{"formula": "amorphous InGaZnO4 of low density (5.24 g/cm³)", "case": "O atom (neighbours Zn at 1.92 Å (which has 4 O), Zn at 1.99 Å (4 O), In at 2.03 Å (4 O), Zn at 2.32 Å (4 O); 3.57 Å from the defect) at an O vacancy holding one H (charge 0; as H on metal; the missing O was bonded to 2 In and 2 Zn; nearest metals In at 1.8 Å, In at 2.2 Å, Zn at 2.3 Å, Zn at 2.5 Å and Ga at 4.0 Å)", "xc": "HSE06 on r2SCAN geometries", "remark": "a learned potential made the glass; this form is never the stable one in HSE06", "net s spin on the atom (in its PAW sphere) [electrons]": 0.006, "net p spin on the atom (in its PAW sphere) [electrons]": 0.049}
{"formula": "aniline adsorbed on α-cristobalite SiO2(101) with 2.4 OSiMe3 and 2.4 OH per nm²", "case": "coverage 0.61 per nm², intact", "xc": "RPBE-D3//r2SCAN+rVV10", "remark": "not checked against measurements; distant slab atoms move, so it may depend on the cell's size; one of several forms of this termination", "adsorption energy (negative if bound) [eV]": -0.78}
{"formula": "gas-phase dissociative electron attachment e⁻ + SnMeF3 → SnF3 + CH3⁻", "xc": "r2SCAN-D4//ωB97X-D3(BJ)", "remark": "not checked against measurements", "thermochemical threshold energy at 0 K [eV]": 2.88}
{"formula": "Nb substituting for one Sc atom at a depth of 2.6 Å in Al/Sc-terminated Al₃Sc(111)", "xc": "rev-vdW-DF2", "remark": "this method missed its lab check on pure metals", "substitution energy (Nb taken from solid Nb, Sc returned to solid Sc) [eV]": 0.41, "segregation energy (from the like site 4.9 Å deep, negative if this site is favored) [eV]": -0.19}
{"formula": "SiH3(NMe2) adsorbed on bare In0.5Ga0.5As(110)", "case": "coverage 0.69 per nm², intact", "xc": "r2SCAN+rVV10", "remark": "this method missed its lab check; the alloy is an ordered stand-in", "adsorption energy (negative if bound) [eV]": -1.02}
{"formula": "hydroxylated monoclinic HfO2(-111), with 2.3 terminal OH and 2.3 bridging OH per nm²", "case": "O atom (in C6H15O3Si; bonded to C and Si, and to Hf of the surface; one of 2 alike) of the adsorbed product of the step O-H* + Si(OEt)4 → O-Si(OEt)3* + EtOH, coverage 0.76 per nm²", "xc": "r2SCAN+rVV10", "remark": "the product may have lower forms", "bond length O-C [Å]": 1.44, "bond length O-Si [Å]": 1.73, "bond length O-Hf (to the surface) [Å]": 2.25, "height above the adsorbate-free surface's top heavy atom [Å]": 0.4}
{"formula": "gaseous CMe2⁺", "case": "doublet, cation of: dimethylcarbon", "xc": "ωB97X-D3(BJ)", "C-C distance (center to ligand) [Å]": 1.413, "C-C-C angle (at the central atom) [degrees]": 143}
{"formula": "hydroxylated MgO(111), with 13.1 bridging OH per nm²", "case": "band of the O-H stretch of weakly hydrogen-bonded OH bonded to three Mg (3 modes per cell) at the reacting site after the step O-H* + SiMe3(NMe2) → O-SiMe3* + HNMe2, 0.9 nm² cell", "xc": "DFT-PBEsol", "remark": "the product may have lower forms", "mean length of the stretching bonds [Å]": 0.963}
{"formula": "gaseous Co(CO)2(NO)(NH3)", "case": "name: amminedicarbonyl(nitrosyl)cobalt", "xc": "PBE0-D3(BJ)//ωB97X-D3(BJ)", "remark": "not checked against measurements; the ion is at best metastable", "adiabatic electron affinity [eV]": 0.47, "anion vertical detachment energy [eV]": 1.08}
{"formula": "a-TiO₂", "case": "reaction Ti-O + NH3 → Ti-NH2 + H-O of one molecule with one Ti-O bond, at one 1.78 Å bond picked for a low transition state, with the attacked Ti bonded to 5 O, and the leaving O to 2 Ti at an angle of 131° to the bond, at the transition state", "xc": "r2SCAN+rVV10", "remark": "a learned potential made the glass; other bonds change too; the attacked bond doesn't fully break", "Bader charge of the attacked Ti [e]": 2.31, "Bader charge of the leaving O [e]": -1.18, "Bader charge of the molecule's N [e]": -1.41, "Bader charge of the transferred H [e]": 0.57}
{"formula": "Mo atom adsorbed on free-standing defective graphene with a tetravacancy, one C and its first-neighbour shell being absent", "xc": "HSE06+rVV10 on r2SCAN+rVV10 geometries", "remark": "the same calculation in r2SCAN+rVV10 missed its lab check", "binding energy (at its deepest site, against the free atom, positive if bound) [eV]": 5.03, "energy relative to an adatom on the pristine sheet (at its deepest site) [eV]": -4.76}
{"formula": "wurtzite gallium nitride", "case": "Mn atom occupying a Ga lattice site, in its lowest form at each charge", "xc": "DFT-HSE06", "remark": "not checked against measurements", "relaxation volume (charge -1, Fermi level at the valence band top) [Å³]": 4.4, "relaxation volume (charge -1, Fermi level at the conduction band bottom) [Å³]": -1.7, "slope of the formation energy with tensile biaxial strain in the (001) plane (charge -1, Fermi level at the valence band top) [meV/%]": -63, "slope of the formation energy with tensile strain under uniaxial stress along [100] (charge -1, Fermi level at the valence band top) [meV/%]": -21}
{"formula": "the reaction AlH(CH3)2Br* → AlH(CH3)2* + Br* on Al-terminated γ-TiAl(110)", "xc": "harmonic transition-state theory on rev-vdW-DF2", "remark": "this method missed its lab check on barriers; the barrier may be far too high, as the path may not begin at the reactant's lowest pose; an earlier saddle may be higher", "log10 of the backward rate constant in s⁻¹ (300 °C, per site at unit coverages)": 8.2}
{"formula": "a single Zn adatom on graphene", "xc": "r2SCAN+rVV10", "distance to the nearest C atom (at its lowest site) [Å]": 3.53, "height above the clean surface's outermost atom (at its lowest site) [Å]": 3.24, "Bader charge (at its lowest site) [e]": 0.02, "magnitude of its Hirshfeld spin moment (at its lowest site) [μB]": 0.00}
{"formula": "amorphous Al₂O₃ bearing 7.2 OH groups per square nanometer", "case": "Hf atom (in Cl3Hf; bonded to 3 Cl, and to 3 O of the surface) of the adsorbed product of the step O-H* + HfCl4 → O-HfCl3* + HCl, coverage 0.90 per nm²", "xc": "r2SCAN ΔSCF on r2SCAN+rVV10 geometries", "remark": "its lab check passed, but had no case like this; one small patch, and a learned potential made the glass; the surface is metastable, as it has a lower form; its calibration, in a metal, may not carry over; the product may have lower forms; less sure for a transition metal in a compound", "core-level Hf 4f7/2 binding energy (from the vacuum level of the adsorbate-free surface, calibrated to one measured line) [eV]": 22.21}
{"formula": "amorphous InZnO_x (In/Zn = 1/2)", "case": "O atom (bonded to 2 In and 2 Zn; 3.76 Å from the defect) at interstitial H (charge -1; as a hydroxyl; nearest metals Zn at 2.5 Å, Zn at 2.5 Å, In at 2.5 Å, Zn at 2.6 Å and Zn at 2.8 Å)", "xc": "DFT-r2SCAN", "remark": "such values missed their lab check; a learned potential made the glass; metals trap two of the electrons, and in HSE06 such forms are almost never as stable as charge +1", "quadrupole coupling C_Q of ¹⁷O [MHz]": 2.70, "field-gradient asymmetry η": 0.66}